Calculated properties

MgPtCuGa (F-43m) was studied in revTPSS, where its mean atomic volume equals 14 Å^3/atom.

CsNa2ScCl6 (R3) was studied in HSE, where its mean atomic volume equals 29 Å^3/atom.

Within r2SCAN+SOC, Ag4LiI5 (R-3m) (on the lattice of Na4LiI5) is found to have a calculated smallest valence-to-conduction band gap at the same k-point of 1.645 eV.

Within MACE-MPA-0 (machine-learned potential), CaFeBiHfO6 (R3) (remark: not the ground state) is found to have a θD from the mean sound velocity of 360.0 K.

Within GGA-PBEsol, Ba2Ca4P2SbAs (I4mm) is found to have a heat of formation of -1.0 eV atom⁻¹.

MgScAu2Si2 (P-6m2) was studied in vdW-DF-cx (remark: without LO-TO splitting), where its ω_max(Γ) equals 345 cm⁻¹.

ScAs3S6 (R3m) (on the lattice of ScAs3Se6) was studied in HSE06+D3(BJ), where its calculated smallest valence-to-conduction band gap at the same k-point equals 1.571 eV.

Hf2TiTe6 (P-3m1) (+2% biaxial strain in the (0001) plane) was studied in r2SCAN+D3(BJ)-ATM, where its mean atomic volume equals 31 Å^3/atom.

Within MACE-MPA-0+D3(BJ) (machine-learned potential), La5Lu3O12 (Pm) is found to have a heat of formation of -3.6 eV atom⁻¹.

LuScCu4O8 (I-4) was studied in HISS, where its density of states N(E) averaged over approximately EF ± 0.4 eV equals 0.123 states/eV per atom, its spin polarisation in the vicinity of the Fermi level equals 100 %, its maximum local spin moment equals 0.522 μB and its mixing energy relative to ScCu2O4 and LuCu2O4 in the I41/a structure equals 2.143 meV per atom.

Within GGA-PBEsol, V4As2CN (P-3m1) is found to have a bulk modulus K of 222 GPa.

Within r²SCAN, InGaAl2N4 (Pmm2) is found to have a lowest q = 0 optical phonon frequency ν_opt (minus sign if imaginary) of 123.6 cm⁻¹, an ε∞ (isotropic average) of 5.214 and a directionally averaged long-wavelength refractive index of 2.284.

Within r²SCAN, Ag2Al2SSe3 (C2) (+3.6% uniaxial strain along [100], other dimensions held) is found to have a ΔE vs. the undeformed cell of 8.112 meV per atom and a σ (uniaxial, tension positive) of 2.999 GPa.

Within OFR2, Zr2AgAl (P4/mmm) is found to have a mean atomic volume of 19 Å^3/atom.

Sc2GaN3 (Pmmn) was studied in GGA-PBEsol, where its lowest q = 0 optical phonon frequency ν_opt (minus sign if imaginary) equals -43.51 cm⁻¹.

Within GGA-PBEsol, RbKMg2As2 (P4mm) (remark: without LO-TO splitting) is found to have an ω_max(Γ) of 292 cm⁻¹.